The reaction SiHCl3(g) → SiHCl2* + Cl* (dissociative adsorption; the two halves go to the two atoms of one dimer) at whichever two nearby dimer atoms give the lowest path (bare Si and bare Si) on adsorbate-free Si(001)-(2×1) strained biaxially by +1.5% in the surface plane (A = 2.44 nm² per surface cell) was studied in transition-state theory on HSE06-D3(BJ)//r2SCAN+rVV10 (remark: r2SCAN+rVV10 missed its lab check on barriers; a barrierless path may exist), where its common logarithm of the barrier-crossing frequency per free site, in s⁻¹, from the gas at 1 Torr and 400 °C equals 3.7, its common logarithm of the barrier-crossing frequency per free site, in s⁻¹, from the gas at 1 Torr and 600 °C equals 3.2, its common logarithm of the barrier-crossing frequency per free site, in s⁻¹, from the gas at 1 Torr and 800 °C equals 2.9, its common logarithm of the barrier-crossing frequency per free site, in s⁻¹, from the gas at 1 Torr and 1000 °C equals 2.7, its log10(k/s⁻¹) from the adsorbed state at 400 °C equals 11.2 and its log10(k/s⁻¹) from the adsorbed state at 600 °C equals 11.4.
The etch step (*O)2SiF2 + COF2(g) → (*O)SiF3 + *OCOF (COF2 breaking the Si-O back bond) on α-quartz SiO$_2$(0001) with a silanol number of 9.7 OH/nm² (all geminal) (simulation cell of 1.44 nm²) was studied in transition-state theory on RPBE//r2SCAN+rVV10 (remark: r2SCAN+rVV10 missed its lab check on barriers), where its log10 of the elementary-step rate per free surface site in s⁻¹ from the gas at p = 1 Torr and T = 25 °C equals -60.3, its log10 of the elementary-step rate per free surface site in s⁻¹ from the gas at p = 1 Torr and T = 250 °C equals -34.6 and its log10 of the elementary-step rate per free surface site in s⁻¹ from the gas at p = 1 Torr and T = 600 °C equals -20.8.
The etch step (*Ge)2GeF2 + HF(g) → (*Ge)GeF3 + *GeH (HF breaking the Ge-Ge back bond; once the site has reacted with 1 F2) on Si0.5Ge0.5(100)-(2×1), with one F on each dimer atom (1.22 nm² cell) was studied in transition-state theory on rev-vdW-DF2//r2SCAN+rVV10 (remark: r2SCAN+rVV10 missed its lab check on barriers; one random arrangement of the alloy), where its log10 of the gas-surface reaction rate per open site in s⁻¹ at 1 Torr and 25 °C, gas phase as the initial state equals -18.0, its log10 of the gas-surface reaction rate per open site in s⁻¹ at 1 Torr and 250 °C, gas phase as the initial state equals -9.0, its log10 of the gas-surface reaction rate per open site in s⁻¹ at 1 Torr and 600 °C, gas phase as the initial state equals -4.1, its log10(k/s⁻¹) from the adsorbed state at 25 °C equals -15.2, its log10(k/s⁻¹) from the adsorbed state at 250 °C equals -3.2 and its log10(k/s⁻¹) from the adsorbed state at 600 °C equals 3.1.
The etch step (*Ge)3GeF + HF(g) → (*Ge)2GeF2 + *GeH (HF breaking the Ge-Ge back bond) on Ge(111), with one H on each top Ge atom (1.25 nm² cell) was studied in transition-state theory on HSE06-D3(BJ)//r2SCAN+rVV10 (remark: r2SCAN+rVV10 missed its lab check on barriers), where its log10 of the elementary-step rate per free surface site in s⁻¹ from the gas at p = 1 Torr and T = 25 °C equals -25.5, its log10 of the elementary-step rate per free surface site in s⁻¹ from the gas at p = 1 Torr and T = 250 °C equals -13.4, its log10 of the elementary-step rate per free surface site in s⁻¹ from the gas at p = 1 Torr and T = 600 °C equals -6.7, its log10(k/s⁻¹) for barrier crossing from the adsorbed state at 25 °C equals -22.0, its log10(k/s⁻¹) for barrier crossing from the adsorbed state at 250 °C equals -7.3 and its log10(k/s⁻¹) for barrier crossing from the adsorbed state at 600 °C equals 0.6.